{"formula": "(101) surface of α-cristobalite SiO2 with 4.9 Q³ silanols/nm²", "case": "band of the wag of CH2 bonded to two C (mixed with the twist of CH2 bonded to two C; C-C stretch of CH2 bonded to two C; the lower in wavenumber of 2 such; one mode per cell) at the reacting site after the step Ru(chd)(CO)3 → Ru(chd)(CO)2* + CO (chd = 1,3-cyclohexadiene), in-plane cell area of 1.6 nm²", "xc": "r2SCAN+rVV10", "remark": "the product may have lower forms", "share of the assigned vibration in the band [%]": 32}